First-principles data

r²SCAN gives sodium manganate(VII) (NaMnO₄) (P2₁/c, #14) a formation enthalpy of -1.5 eV/atom.
r²SCAN predicts that SbZr₈ (I4/mmm, #139) has a formation enthalpy of -0.2 eV/atom.
r²SCAN predicts that Cr₄Cu₃In₂Se₁₂ (C2/m, #12) has a formation enthalpy of -0.6 eV/atom.
r²SCAN predicts that PdPtSn₂Sr (P4/nmm, #129) has a formation enthalpy of -0.8 eV/atom.